Simulation summary

According to DFT-r2SCAN, monoclinic V₅Ru₆Ge (P2/m) has a Fermi-level DOS projected onto V 3d orbitals (per eV per V atom) of 0.72, a Fermi-level DOS projected onto Ru 4d orbitals (per eV per Ru atom) of 0.33, a Fermi-level DOS projected onto Ge 4s orbitals (per eV per Ge atom) of 0.024 and a Fermi-level DOS projected onto Ge 4p orbitals (per eV per Ge atom) of 0.097.
At the DFT-r2SCAN level, δ′-LiAl₃ (Pm3̄m) shows a Fermi-level DOS projected onto Al 3p orbitals (per eV per Al atom) of 0.28.
According to DFT-r2SCAN, V3Ru7 (Immm) has a Fermi-level DOS projected onto V 3d orbitals (per eV per V atom) of 0.74 and a Fermi-level DOS projected onto Ru 4d orbitals (per eV per Ru atom) of 0.79.
According to DFT-r2SCAN, tetragonal K₂Mg₅Sn₃ (I4/mmm) has a Fermi-level DOS projected onto Sn 5s orbitals (per eV per Sn atom) of 0.008 and a Fermi-level DOS projected onto Sn 5p orbitals (per eV per Sn atom) of 0.69.
At the r2SCAN+rVV10 level, monoclinic Ta₂TeSe₂ (C2/m) shows a Fermi-level DOS projected onto Ta 5d orbitals (per eV per Ta atom) of 0.61, a Fermi-level DOS projected onto Te 5s orbitals (per eV per Te atom) of 0.010, a Fermi-level DOS projected onto Te 5p orbitals (per eV per Te atom) of 0.34 and a Fermi-level DOS projected onto Se 4p orbitals (per eV per Se atom) of 0.15.
At the DFT-r2SCAN level, Hf8ON2 (C2/m) shows a Fermi-level DOS projected onto Hf 5d orbitals (per eV per Hf atom) of 0.53, a Fermi-level DOS projected onto O 2p orbitals (per eV per O atom) of 0.031 and a Fermi-level DOS projected onto N 2p orbitals (per eV per N atom) of 0.043.
According to r2SCAN+rVV10, La3PS2 (Immm) has a Fermi-level DOS projected onto La 5d orbitals (per eV per La atom) of 0.60, a Fermi-level DOS projected onto La 4f orbitals (per eV per La atom) of 0.12, a Fermi-level DOS projected onto P 3p orbitals (per eV per P atom) of 0.076 and a Fermi-level DOS projected onto S 3p orbitals (per eV per S atom) of 0.051.
According to DFT-r2SCAN, HfNi7As2 (I4/mmm) has a Fermi-level DOS projected onto Hf 5d orbitals (per eV per Hf atom) of 0.20, a Fermi-level DOS projected onto Ni 3d orbitals (per eV per Ni atom) of 0.34, a Fermi-level DOS projected onto As 4s orbitals (per eV per As atom) of 0.025 and a Fermi-level DOS projected onto As 4p orbitals (per eV per As atom) of 0.34.
At the r2SCAN+rVV10 level, RbKZn2BiAs (P3m1) shows a Fermi-level DOS projected onto Zn 3d orbitals (per eV per Zn atom) of 0.004, a Fermi-level DOS projected onto Bi 6s orbitals (per eV per Bi atom) of 0.00, a Fermi-level DOS projected onto Bi 6p orbitals (per eV per Bi atom) of 0.19, a Fermi-level DOS projected onto As 4s orbitals (per eV per As atom) of 0.013 and a Fermi-level DOS projected onto As 4p orbitals (per eV per As atom) of 0.018.
According to r2SCAN+rVV10, monoclinic Y₆SnGe₂Se₃ (C2/m) has a Fermi-level DOS projected onto Y 4d orbitals (per eV per Y atom) of 0.20, a Fermi-level DOS projected onto Sn 5s orbitals (per eV per Sn atom) of 0.001, a Fermi-level DOS projected onto Sn 5p orbitals (per eV per Sn atom) of 0.32, a Fermi-level DOS projected onto Ge 4s orbitals (per eV per Ge atom) of 0.001, a Fermi-level DOS projected onto Ge 4p orbitals (per eV per Ge atom) of 0.15 and a Fermi-level DOS projected onto Se 4p orbitals (per eV per Se atom) of 0.038.
According to DFT-r2SCAN, Sc3Ni4Ga2 (C2/m) has a Fermi-level DOS projected onto Sc 3d orbitals (per eV per Sc atom) of 0.62, a Fermi-level DOS projected onto Ni 3d orbitals (per eV per Ni atom) of 0.43, a Fermi-level DOS projected onto Ga 4s orbitals (per eV per Ga atom) of 0.027 and a Fermi-level DOS projected onto Ga 4p orbitals (per eV per Ga atom) of 0.43.
According to DFT-r2SCAN, HoCuAl (P-62m) has a Fermi-level DOS projected onto Ho 5d orbitals (per eV per Ho atom) of 0.88, a Fermi-level DOS projected onto Cu 3d orbitals (per eV per Cu atom) of 0.094 and a Fermi-level DOS projected onto Al 3p orbitals (per eV per Al atom) of 0.52.
At the DFT-r2SCAN level, cubic Zr₃InB (Pm3̄m) shows a Fermi-level DOS projected onto Zr 4d orbitals (per eV per Zr atom) of 0.85, a Fermi-level DOS projected onto In 5s orbitals (per eV per In atom) of 0.00, a Fermi-level DOS projected onto In 5p orbitals (per eV per In atom) of 0.015 and a Fermi-level DOS projected onto B 2p orbitals (per eV per B atom) of 0.088.
According to DFT-r2SCAN, tetragonal AgAu₇Al₂ (I4/mmm) has a Fermi-level DOS projected onto Ag 4d orbitals (per eV per Ag atom) of 0.046, a Fermi-level DOS projected onto Au 5d orbitals (per eV per Au atom) of 0.083 and a Fermi-level DOS projected onto Al 3p orbitals (per eV per Al atom) of 0.45.
According to DFT-r2SCAN, monoclinic YScRh (P2₁/m) has a Fermi-level DOS projected onto Y 4d orbitals (per eV per Y atom) of 1.26, a Fermi-level DOS projected onto Sc 3d orbitals (per eV per Sc atom) of 0.89 and a Fermi-level DOS projected onto Rh 4d orbitals (per eV per Rh atom) of 0.30.
According to DFT-r2SCAN, ScAl2Ge (P4/mmm) has a Fermi-level DOS projected onto Sc 3d orbitals (per eV per Sc atom) of 0.48, a Fermi-level DOS projected onto Al 3p orbitals (per eV per Al atom) of 0.24, a Fermi-level DOS projected onto Ge 4s orbitals (per eV per Ge atom) of 0.091 and a Fermi-level DOS projected onto Ge 4p orbitals (per eV per Ge atom) of 0.17.
According to DFT-r2SCAN, orthorhombic Ca₂CoIrN₂ (Pmmm) has a Fermi-level DOS projected onto Ca 3d orbitals (per eV per Ca atom) of 0.047, a Fermi-level DOS projected onto Co 3d orbitals (per eV per Co atom) of 0.61, a Fermi-level DOS projected onto Ir 5d orbitals (per eV per Ir atom) of 0.31 and a Fermi-level DOS projected onto N 2p orbitals (per eV per N atom) of 0.064.
At the DFT-r2SCAN level, YbFe2 (P63/mmc) shows a Fermi-level DOS projected onto Yb 5d orbitals (per eV per Yb atom) of 0.64, a Fermi-level DOS projected onto Yb 4f orbitals (per eV per Yb atom) of 1.00 and a Fermi-level DOS projected onto Fe 3d orbitals (per eV per Fe atom) of 0.62.
According to DFT-r2SCAN, orthorhombic Ti₃Ru₄Ga (Pmmm) has a Fermi-level DOS projected onto Ti 3d orbitals (per eV per Ti atom) of 0.27, a Fermi-level DOS projected onto Ru 4d orbitals (per eV per Ru atom) of 0.25, a Fermi-level DOS projected onto Ga 4s orbitals (per eV per Ga atom) of 0.026 and a Fermi-level DOS projected onto Ga 4p orbitals (per eV per Ga atom) of 0.21.
According to r2SCAN+rVV10, rhombohedral AgSn₃Se₆ (R3) has a Fermi-level DOS projected onto Ag 4d orbitals (per eV per Ag atom) of 0.11, a Fermi-level DOS projected onto Sn 5s orbitals (per eV per Sn atom) of 0.42, a Fermi-level DOS projected onto Sn 5p orbitals (per eV per Sn atom) of 0.12 and a Fermi-level DOS projected onto Se 4p orbitals (per eV per Se atom) of 0.60.
According to r2SCAN+rVV10, TlEu2Se3 (Immm) has a Fermi-level DOS projected onto Tl 6s orbitals (per eV per Tl atom) of 0.26, a Fermi-level DOS projected onto Tl 6p orbitals (per eV per Tl atom) of 0.039, a Fermi-level DOS projected onto Eu 5d orbitals (per eV per Eu atom) of 0.079, a Fermi-level DOS projected onto Eu 4f orbitals (per eV per Eu atom) of 2.81 and a Fermi-level DOS projected onto Se 4p orbitals (per eV per Se atom) of 0.25.
According to DFT-r2SCAN, SrAg4Au2 (Cmmm) has a Fermi-level DOS projected onto Sr 4d orbitals (per eV per Sr atom) of 0.44, a Fermi-level DOS projected onto Ag 4d orbitals (per eV per Ag atom) of 0.038 and a Fermi-level DOS projected onto Au 5d orbitals (per eV per Au atom) of 0.054.
At the DFT-r2SCAN level, ZrSiSb (P4/nmm) shows a Fermi-level DOS projected onto Zr 4d orbitals (per eV per Zr atom) of 0.57, a Fermi-level DOS projected onto Si 3p orbitals (per eV per Si atom) of 0.13, a Fermi-level DOS projected onto Sb 5s orbitals (per eV per Sb atom) of 0.011 and a Fermi-level DOS projected onto Sb 5p orbitals (per eV per Sb atom) of 0.23.
At the DFT-r2SCAN level, LiPrSn2 (Cmcm) shows a Fermi-level DOS projected onto Pr 5d orbitals (per eV per Pr atom) of 0.49, a Fermi-level DOS projected onto Sn 5s orbitals (per eV per Sn atom) of 0.044 and a Fermi-level DOS projected onto Sn 5p orbitals (per eV per Sn atom) of 0.21.
At the DFT-r2SCAN level, orthorhombic V₂Ru₂Ga (Cmcm) shows a Fermi-level DOS projected onto V 3d orbitals (per eV per V atom) of 0.59, a Fermi-level DOS projected onto Ru 4d orbitals (per eV per Ru atom) of 0.23, a Fermi-level DOS projected onto Ga 4s orbitals (per eV per Ga atom) of 0.016 and a Fermi-level DOS projected onto Ga 4p orbitals (per eV per Ga atom) of 0.082.
According to DFT-r2SCAN, MgNbRu2 (Fm-3m) has a Fermi-level DOS projected onto Nb 4d orbitals (per eV per Nb atom) of 0.60 and a Fermi-level DOS projected onto Ru 4d orbitals (per eV per Ru atom) of 0.77.
According to DFT-r2SCAN, cubic DyCu₂In (Fm3̄m) has a Fermi-level DOS projected onto Dy 5d orbitals (per eV per Dy atom) of 0.64, a Fermi-level DOS projected onto Cu 3d orbitals (per eV per Cu atom) of 0.085, a Fermi-level DOS projected onto In 5s orbitals (per eV per In atom) of 0.015 and a Fermi-level DOS projected onto In 5p orbitals (per eV per In atom) of 0.32.
At the DFT-r2SCAN level, orthorhombic La₂Cu₃ (Cmce) shows a Fermi-level DOS projected onto La 5d orbitals (per eV per La atom) of 1.12, a Fermi-level DOS projected onto La 4f orbitals (per eV per La atom) of 0.12 and a Fermi-level DOS projected onto Cu 3d orbitals (per eV per Cu atom) of 0.095.
At the DFT-r2SCAN level, orthorhombic Y₃Pt₅ (Cmcm) shows a Fermi-level DOS projected onto Y 4d orbitals (per eV per Y atom) of 0.36 and a Fermi-level DOS projected onto Pt 5d orbitals (per eV per Pt atom) of 0.16.
According to r2SCAN+rVV10, monoclinic RbAg₂Br₆ (C2/m) has a Fermi-level DOS projected onto Ag 4d orbitals (per eV per Ag atom) of 0.40 and a Fermi-level DOS projected onto Br 4p orbitals (per eV per Br atom) of 0.31.
According to DFT-r2SCAN, monoclinic Cr₂RuRh (Cm) has a Fermi-level DOS projected onto Cr 3d orbitals (per eV per Cr atom) of 0.69, a Fermi-level DOS projected onto Ru 4d orbitals (per eV per Ru atom) of 0.70 and a Fermi-level DOS projected onto Rh 4d orbitals (per eV per Rh atom) of 0.47.
At the DFT-r2SCAN level, YbGa2H2 (P-3m1) shows a Fermi-level DOS projected onto Yb 5d orbitals (per eV per Yb atom) of 0.089, a Fermi-level DOS projected onto Yb 4f orbitals (per eV per Yb atom) of 0.34, a Fermi-level DOS projected onto Ga 4s orbitals (per eV per Ga atom) of 0.005, a Fermi-level DOS projected onto Ga 4p orbitals (per eV per Ga atom) of 0.070 and a Fermi-level DOS projected onto H 1s orbitals (per eV per H atom) of 0.011.